Computed values

We ran RPBE//r2SCAN+rVV10 on the reaction O-SiH3* + OH → O-SiH2(OH)* + H (ligand's substitution by a radical; following O-H* + SiH3(NiPr2) → O-SiH3* + HNiPr2; the grafted Si is bonded to one O of the surface) on low-cristobalite SiO2(101) carrying 4.9 single (Q³) SiOH groups per 100 Å² (periodic cell with a 1.63 nm² cross section) (remark: not checked against measurements; no saddle was found) and found that its effective barrier with desorption included (largest climb from any state to a later one along the reaction path) is 0.00 eV.
When the etch step (*Si)2(*SiH)Si• + F2(g) → (*Si)2(*SiH)SiF + F(g) (the dangling bond taking F from F2) on Si(100)-(2×1), with one H on each dimer atom (1.18 nm² cell) is calculated with RPBE//r2SCAN+rVV10 (remark: r2SCAN+rVV10 missed its lab check on barriers; no saddle was found; other bonds change too; semilocal DFT tends to lower or remove radicals' barriers), the effective barrier (largest energy rise from an earlier to a later state along the pathway, including desorption) is 3.58 eV.
We ran BEEF-vdW on rescaled rev-vdW-DF2 geometries on inward diffusion of N at the Si-terminated (021) face of the C49 phase of TiSi2 (axes a < c < b, the most weakly bound atom of an adsorbed layer of 4.9 N atoms/nm² (4 per cell), with the others left on the surface, from its most stable site up to 2.37 Å deep to that 2.37 to 4.73 Å deep) (remark: not checked against measurements; the real surface would probably be partly covered by its own adatoms) and found that its effective barrier for the overall process, ZPE not included is 2.70 eV.
We ran HSE06-D3(BJ)//r2SCAN+rVV10 on the ligand transfer F* + SiBr(CH3)3 → Br* + SiF(CH3)3, which hands Br to a top Ga atom (originally bonded to 3 F and 2 O) on fluorinated β-Ga2O3(010), θ(F) = 11.6 nm⁻² (lateral cell area of 1.37 nm²) (remark: r2SCAN+rVV10 missed its lab check on barriers; a more strongly bound state lies off this path; the ligand ends on another atom; the surface is metastable, as it has a lower form) and found that its overall activation energy with desorption included, taken as the largest climb from any state to a later one is 0.52 eV.